Compound & Space group & Case & Theory & Adsorption energy of whole N2 in RPBE [eV] \\
\hline
hexagonal HoPtAs & P6$_{3}$/mmc, hexagonal & (0001) surface plane & RPBE & -0.60 \\